Computed values

With DFT (LDA), we obtain for trigonal SnSiGe2 in P3m1, trigonal a density of states within about 0.2 eV of the Fermi level of 0.066 states/eV per atom.
With SCAN, we obtain for SrPdAuGe2 in F222 a density of states within about 0.4 eV of the Fermi level of 0.431 states/eV per atom.